According to r2SCAN molecular dynamics, the recoil ejection of Si from the surface of dimerized Si0.5Ge0.5(100) (2×1) with one H adsorbed on every dimer atom (kick along the outward normal to the Si atom, which has 3 Si-Ge and 1 Si-Si bonds to the surface and lies 2.69 Å below the highest atom, 1.22 nm² cell at 0 K, one trajectory after a recoil of 11.6 eV) has a force on silicon directed back towards the surface at 56.05 fs of 1.87 eV/Å, a force on silicon directed back towards the surface at 68.57 fs of 1.27 eV/Å, a force on silicon directed back towards the surface at 81.77 fs of 1.10 eV/Å, a force on silicon directed back towards the surface at 99.37 fs of 0.88 eV/Å, a force on silicon directed back towards the surface at 119.17 fs of 0.64 eV/Å and a force on silicon directed back towards the surface at 145.57 fs of 0.31 eV/Å.

According to r2SCAN molecular dynamics, the recoil ejection of Si from the surface of bare C54-TiSi2(001) (kick along the outward normal to the Si atom, which has 4 Si-Ti and 3 Si-Si bonds to the surface and is outermost, 1.57 nm² cell at 0 K, one trajectory after a recoil of 5.949 eV) has a force on silicon directed back towards the surface at 8.43 fs of 1.26 eV/Å, a force on silicon directed back towards the surface at 17.45 fs of 1.37 eV/Å, a force on silicon directed back towards the surface at 25.5 fs of 1.72 eV/Å, a force on silicon directed back towards the surface at 36.18 fs of 2.23 eV/Å, a force on silicon directed back towards the surface at 48.9 fs of 1.75 eV/Å and a force on silicon directed back towards the surface at 64.62 fs of 1.14 eV/Å.